{"compound": "amorphous SiO2 with 4.1 OH per 100 Å² of surface", "system": "reaction O-H* + HfCp2Me2 → O-Hf(C5H5)2Me* + CH4 (HfCp2Me2 = bis(cyclopentadienyl)dimethylhafnium) at a full inhibitor layer of bis(dimethylamino)dimethylsilane (bound by SiMe2(NMe2)2 + H* → SiC4H12N* + C2H7N; 2.1 per nm²), less one molecule per cell,, supercell area 1.45 nm², p_gas = 10 Pa", "method": "transition-state theory on rev-vdW-DF2//r2SCAN+rVV10", "remark": "not checked against measurements; one patch of a glass that a learned potential made; the reference layer relaxed to a lower form; the slab has a lower form; with estimated vibrations", "log10 of the net rate per site in s⁻¹ at 150 °C, ignoring competing reactions": -3.1, "log10 of the net rate per site in s⁻¹ at 250 °C, ignoring competing reactions": -2.9, "log10 of the net rate per site in s⁻¹ at 350 °C, ignoring competing reactions": -2.6}
{"compound": "amorphous Si3N4 with 4.3 NH2 and 4.3 NH per 100 Å² of surface", "system": "reaction [C2H3O2]* + HfI4 → I* + [C2H3O2]HfI3 at a full inhibitor layer of acetic acid (bound by AcOH + NH2* → C2H3O2* + NH3; 4.3 per nm²), supercell area 1.16 nm², p_gas = 10 Pa", "method": "transition-state theory on ωB97M-V//r2SCAN+rVV10", "remark": "not checked against measurements; its edge-sharing tetrahedra may be unusually reactive; one patch of a glass that a learned potential made; the slab has a lower form; with estimated vibrations", "log10 of the net rate per site in s⁻¹ at 150 °C, ignoring competing reactions": -22.2, "log10 of the net rate per site in s⁻¹ at 250 °C, ignoring competing reactions": -15.5, "log10 of the net rate per site in s⁻¹ at 350 °C, ignoring competing reactions": -12.2}
{"compound": "clean W(110) surface", "system": "reaction HfCp(NMe2)3 → C11H22HfN3* + H* (by C-H scission; HfCp(NMe2)3 = (cyclopentadienyl)tris(dimethylamido)hafnium) at a full inhibitor layer of hexafluoroacetylacetone (enol) (bound by Hhfac → C5HO2F6* + ½ H2; 2.0 per nm²), less one molecule per cell,, supercell area 1.48 nm², p_gas = 10 Pa", "method": "transition-state theory on r2SCAN+rVV10", "remark": "not checked against measurements; an unconfirmed saddle; assumes that the H is carried off; with estimated vibrations", "log10 of the net rate per site in s⁻¹ at 150 °C, ignoring competing reactions": 0.4, "log10 of the net rate per site in s⁻¹ at 250 °C, ignoring competing reactions": 2.8, "log10 of the net rate per site in s⁻¹ at 350 °C, ignoring competing reactions": 3.9}
{"compound": "bare Ru(0001)", "system": "reaction [C6H5N]H* + Ta(NMe2)5 → [C6H5N]Ta(NMe2)4* + HNMe2 (Ta(NMe2)5 = pentakis(dimethylamido)tantalum) at a full inhibitor layer of aniline (bound by aniline → C6H6N* + ½ H2; 1.9 per nm²), less one molecule per cell,, 1.57 nm² cell, gas at 10 Pa", "method": "transition-state theory on r2SCAN+rVV10", "remark": "not checked against measurements; with estimated vibrations", "log10 of the net rate per site in s⁻¹ at 150 °C, ignoring competing reactions": -3.5, "log10 of the net rate per site in s⁻¹ at 250 °C, ignoring competing reactions": -4.0, "log10 of the net rate per site in s⁻¹ at 350 °C, ignoring competing reactions": -4.4}
{"compound": "hydroxylated m-ZrO2(-111) slab carrying 4.5 bridging OH per nm²", "system": "reaction Ru(tmm)(CO)3 → Ru(tmm)(CO)2* + CO (Ru(tmm)(CO)3 = tricarbonyl(trimethylenemethane)ruthenium), supercell area 1.33 nm², p_gas = 10 Pa", "method": "transition-state theory on r2SCAN+rVV10", "remark": "this method missed its lab check on sticking probabilities", "log10 of the net rate per site in s⁻¹ at 150 °C, ignoring competing reactions": -9.9, "log10 of the net rate per site in s⁻¹ at 250 °C, ignoring competing reactions": -8.2, "log10 of the net rate per site in s⁻¹ at 350 °C, ignoring competing reactions": -7.0, "log10 of the net rate per site in s⁻¹ at 450 °C, ignoring competing reactions": -6.1}
{"compound": "amorphous HfO2 with 6.7 OH per 100 Å² of surface", "system": "reaction O-H* + HfCp(NMe2)3 → O-Hf(C5H5)(NMe2)2* + HNMe2 (HfCp(NMe2)3 = (cyclopentadienyl)tris(dimethylamido)hafnium) at a full inhibitor layer of ethanethiol (bound by EtSH + OH* → C2H5S* + H2O; 3.3 per nm²), supercell area 1.19 nm², p_gas = 10 Pa", "method": "transition-state theory on r2SCAN+rVV10", "remark": "not checked against measurements; a surface atom is drawn up, over an unknown barrier; an unconfirmed saddle; one patch of a glass that a learned potential made; with estimated vibrations", "log10 of the net rate per site in s⁻¹ at 150 °C, ignoring competing reactions": -3.4, "log10 of the net rate per site in s⁻¹ at 250 °C, ignoring competing reactions": -3.6, "log10 of the net rate per site in s⁻¹ at 350 °C, ignoring competing reactions": -3.7}
{"compound": "bare Mo(110)", "system": "reaction Mo(PhEt)2 → C16H19Mo* + H* (by C-H scission; Mo(PhEt)2 = bis(ethylbenzene)molybdenum) at a full inhibitor layer of bis(dimethylamino)dimethylsilane (bound by SiMe2(NMe2)2 → SiC6H17N2* + ½ H2; 2.0 per nm²), less one molecule per cell,, 1.54 nm² cell, gas at 10 Pa", "method": "transition-state theory on r2SCAN+rVV10", "remark": "not checked against measurements; a by-product's leaving isn't counted; a spectator ligand has slipped on or left its metal; a structure isn't fully relaxed; assumes that the H is carried off; with estimated vibrations", "log10 of the net rate per site in s⁻¹ at 150 °C, ignoring competing reactions": 4.2, "log10 of the net rate per site in s⁻¹ at 250 °C, ignoring competing reactions": 4.1, "log10 of the net rate per site in s⁻¹ at 350 °C, ignoring competing reactions": 4.1}
{"compound": "amorphous Al2O3 with 7.2 OH per nm²", "system": "reaction acetone → C3H5O* + H* (as an enolate), 1.11 nm² cell, gas at 10 Pa", "method": "transition-state theory on ωB97M-V//r2SCAN+rVV10", "remark": "r2SCAN+rVV10 missed its lab check on sticking probabilities; a lower path may exist; includes a surface proton's move; one patch of a glass that a learned potential made; other bonds change too; the product can fall back, so it assumes a further step that takes 1 s; the slab has a lower form; with estimated vibrations", "log10 of the net rate per site in s⁻¹ at 150 °C, ignoring competing reactions": -8.3, "log10 of the net rate per site in s⁻¹ at 250 °C, ignoring competing reactions": -9.7, "log10 of the net rate per site in s⁻¹ at 350 °C, ignoring competing reactions": -10.6, "log10 of the net rate per site in s⁻¹ at 450 °C, ignoring competing reactions": -11.2}
{"compound": "pristine TiN(100)", "system": "reaction RuCp2 → C10H9Ru* + H* (by C-H scission, with the H going to the surface's N; RuCp2 = bis(cyclopentadienyl)ruthenium) at a full inhibitor layer of acetylacetone (enol) (bound by Hacac → C5H7O2* + ½ H2; 3.4 per nm²), less one molecule per cell,, supercell area 1.78 nm², p_gas = 10 Pa", "method": "transition-state theory on r2SCAN+rVV10", "remark": "not checked against measurements; the product can fall back, so it assumes a further step that takes 1 s; with estimated vibrations", "log10 of the net rate per site in s⁻¹ at 150 °C, ignoring competing reactions": -26.3, "log10 of the net rate per site in s⁻¹ at 250 °C, ignoring competing reactions": -23.6, "log10 of the net rate per site in s⁻¹ at 350 °C, ignoring competing reactions": -21.7}
{"compound": "bare C54-phase TiSi2(001)", "system": "reaction MoO2Cl2 → MoOCl2* + O* at a full inhibitor layer of aniline (bound by aniline → C6H6N* + H*; 4.5 per nm²), supercell area 1.57 nm², p_gas = 10 Pa", "method": "transition-state theory on optB88-vdW//r2SCAN+rVV10", "remark": "not checked against measurements; from a constrained structure, not a true saddle; the product can fall back, so it assumes a further step that takes 1 s; the slab has a lower form; the top may be a constrained point on the way into the layer; with estimated vibrations", "log10 of the net rate per site in s⁻¹ at 250 °C, ignoring competing reactions": -10.2, "log10 of the net rate per site in s⁻¹ at 400 °C, ignoring competing reactions": -8.5, "log10 of the net rate per site in s⁻¹ at 550 °C, ignoring competing reactions": -9.4}
{"compound": "amorphous WO3 with 4.1 OH per nm² (a model of tungsten's native oxide)", "system": "reaction MoOF4 → MoOF3* + F*, 1.46 nm² cell, gas at 10 Pa", "method": "transition-state theory on ωB97M-V//r2SCAN+rVV10", "remark": "r2SCAN+rVV10 missed its lab check on sticking probabilities; one patch of a glass that a learned potential made; other bonds change too; the product can fall back, so it assumes a further step that takes 1 s; with estimated vibrations", "log10 of the net rate per site in s⁻¹ at 150 °C, ignoring competing reactions": -3.6, "log10 of the net rate per site in s⁻¹ at 250 °C, ignoring competing reactions": -5.4, "log10 of the net rate per site in s⁻¹ at 350 °C, ignoring competing reactions": -6.6, "log10 of the net rate per site in s⁻¹ at 450 °C, ignoring competing reactions": -7.5}
{"compound": "clean Cu(111) surface", "system": "reaction Ru(tmm)(CO)3 → Ru(CO)3* + tmm* (Ru(tmm)(CO)3 = tricarbonyl(trimethylenemethane)ruthenium) at a full inhibitor layer of 1-hexyne (bound by BuCCH → C6H9* + ½ H2; 6.1 per nm²), supercell area 1.48 nm², p_gas = 10 Pa", "method": "transition-state theory on r2SCAN+rVV10", "remark": "not checked against measurements; from a constrained structure, not a true saddle; the final products' energy is unknown; the inhibitors move aside, over an unknown barrier; with estimated vibrations", "log10 of the net rate per site in s⁻¹ at 150 °C, ignoring competing reactions": -46.4, "log10 of the net rate per site in s⁻¹ at 250 °C, ignoring competing reactions": -37.6, "log10 of the net rate per site in s⁻¹ at 350 °C, ignoring competing reactions": -31.6}
{"compound": "clean Pt(111) surface", "system": "reaction Mo(NMe2)4 → C8H23MoN4* + H* (by C-H scission; Mo(NMe2)4 = tetrakis(dimethylamido)molybdenum), supercell area 1.07 nm², p_gas = 10 Pa", "method": "transition-state theory on rev-vdW-DF2//r2SCAN+rVV10", "remark": "this method missed its lab check on sticking probabilities; assumes that the H is carried off; its electronic state is in doubt; with estimated vibrations", "log10 of the net rate per site in s⁻¹ at 150 °C, ignoring competing reactions": 4.2, "log10 of the net rate per site in s⁻¹ at 250 °C, ignoring competing reactions": 4.1, "log10 of the net rate per site in s⁻¹ at 350 °C, ignoring competing reactions": 4.1, "log10 of the net rate per site in s⁻¹ at 450 °C, ignoring competing reactions": 4.1}
{"compound": "bare Co(0001)", "system": "reaction Ru(C6H6)(chd) → C12H13Ru* + H* (by C-H scission; Ru(C6H6)(chd) = (benzene)(1,3-cyclohexadiene)ruthenium), 0.84 nm² cell, gas at 10 Pa", "method": "transition-state theory on rev-vdW-DF2//r2SCAN+rVV10", "remark": "this method missed its lab check on sticking probabilities; a higher saddle may lie on the way; assumes that the H is carried off; crowded by its periodic images; the adsorbed molecule has a nearly broken bond", "log10 of the net rate per site in s⁻¹ at 150 °C, ignoring competing reactions": 0.8, "log10 of the net rate per site in s⁻¹ at 250 °C, ignoring competing reactions": 3.1, "log10 of the net rate per site in s⁻¹ at 350 °C, ignoring competing reactions": 4.0, "log10 of the net rate per site in s⁻¹ at 450 °C, ignoring competing reactions": 4.1}
{"compound": "model native oxide of Cu: Cu2O(100), bridging OH coverage 5.6 per nm²", "system": "reaction Mo(MeCp)(CO)2(NO) → Mo(MeCp)(CO)(NO)* + CO (Mo(MeCp)(CO)2(NO) = dicarbonyl(methylcyclopentadienyl)(nitrosyl)molybdenum), supercell area 1.43 nm², p_gas = 10 Pa", "method": "transition-state theory on optB88-vdW//r2SCAN+rVV10", "remark": "r2SCAN+rVV10 missed its lab check on sticking probabilities; with estimated vibrations", "log10 of the net rate per site in s⁻¹ at 150 °C, ignoring competing reactions": -9.1, "log10 of the net rate per site in s⁻¹ at 250 °C, ignoring competing reactions": -7.8, "log10 of the net rate per site in s⁻¹ at 350 °C, ignoring competing reactions": -6.8, "log10 of the net rate per site in s⁻¹ at 450 °C, ignoring competing reactions": -6.1}
{"compound": "amorphous Si2N2O substrate exposing 1.7 NH2, 3.4 OH and 3.4 NH sites per square nanometer", "system": "reaction O-H* + GeCl4 → O-GeCl3* + HCl, supercell area 1.18 nm², p_gas = 10 Pa", "method": "transition-state theory on r2SCAN+rVV10", "remark": "this method missed its lab check on sticking probabilities; includes a surface proton's move; its edge-sharing tetrahedra may be unusually reactive; one patch of a glass that a learned potential made; the adsorbed by-product has given its proton to another atom; the slab has a lower form; with estimated vibrations", "log10 of the net rate per site in s⁻¹ at 150 °C, ignoring competing reactions": -1.6, "log10 of the net rate per site in s⁻¹ at 250 °C, ignoring competing reactions": -1.5, "log10 of the net rate per site in s⁻¹ at 350 °C, ignoring competing reactions": -1.4, "log10 of the net rate per site in s⁻¹ at 450 °C, ignoring competing reactions": -1.3}